First-principles data

Crystal & Space group & Functional & Formation energy [eV per atom] \\
\hline
MoVC & Cmmm & PET-MAD-S 1.6 (machine-learned potential) & -0.33 \\